Calculated properties

DFT (PBEsol) gives Cs2LiCu5Se6 (space group P42/nnm, no. 134) a modulus of rigidity (G) of 14 GPa and a Young modulus of 40 GPa.